{"formula": "hexagonal BN", "case": "vacancy–beryllium complex (Va_N–Be_B), at the measured lattice, charge +1, spin 1/2, about Cs symmetry, nucleus: B with 2 N at 1.38 Å, with the most spin, mean of 2 alike", "xc": "DFT-HSE06", "remark": "this charge is never the stable one; in a test radical the isotropic part was over 25% off the all-electron value", "isotropic ¹¹B hyperfine coupling a [MHz]": 92.5, "axial ¹¹B hyperfine coupling b (A∥ = a + 2b) [MHz]": 18.0}